## B4 ZnO, molybdenum incorporated on the zinc sublattice (Mo_Zn), charge +2, spin 1, about C3v symmetry, nucleus: Zn with 4 O at 1.93 to 2.05 Å, 3.36 Å from the atom with the most spin, mean of 6 alike
r²SCAN on HSE06 geometries results
remark: the isotropic part lacks core polarization
isotropic part of the zinc-67 hyperfine coupling: 2.34 MHz
b(⁶⁷Zn) (hyperfine convention A∥ = a + 2b): 0.15 MHz